We ran HSE (33% exact exchange) defect and phase energies in mass action on ZnTe doped to 10^18.3 cm⁻³ with arsenic, grown at 1000 °C in 10^−1 bar of hydrogen with the anion chemical potential a fraction 0.45 of the way from the anion-poor to the anion-rich limit, and subsequently annealed at 500 °C and found that its log₁₀ of the solubility C_sol in cm⁻³ is 19.47 and its supersaturation in energy terms is -0.608 eV.

When NdMg5Ni (Cmcm, orthorhombic) is calculated with DFT (r2SCAN), the volumetric mass density is 3.52 g/cm³, the energy above the convex hull of competing phases is 7 meV per atom and the electronic density of states at the Fermi level N(EF) is 0.40 per eV per atom.

When Hg2PCl2 (C2/m, monoclinic) is calculated with r2SCAN+rVV10 (remark: without LO-TO splitting), the ω_max(Γ) is 477 cm^-1.

We ran r2SCAN+rVV10 on Y2GaTaO7 (Imma, orthorhombic) and found that its net spin moment is 0.0 μB per atom.